Computed values

vdW-DF2 predicts that ordered GaSe0.125S0.875 (Cm, No. 8) (remark: doubtful: it includes the strain energy of another functional's geometry) has a mixing enthalpy with respect to P63/mmc GaSe and P63/mmc GaS of 3.738 meV per atom.